Simulation summary

1. orthorhombic cesium tetrachloromercurate (space group P2₁2₁2): r²SCAN+rVV10 frequency of the highest optical mode at q = 0 neglecting LO–TO splitting 267 cm-1, position of the strongest Raman peak between 120 and 400 cm⁻¹ 243 cm-1, Raman scattering efficiency of the strongest peak in the 120–400 cm⁻¹ range 180.2 10⁻⁹ per cm and steradian, fraction of the full spectrum's integrated Raman intensity due to the strongest line from 120 to 400 cm⁻¹ 34 %, total Raman efficiency S_tot in the 120–400 cm⁻¹ window without LO lines 294.0 10⁻⁹ per cm and steradian
2. rhombohedral LuSbTe₃ (space group R-3m): r²SCAN+rVV10 net magnetization 0.00 μB per atom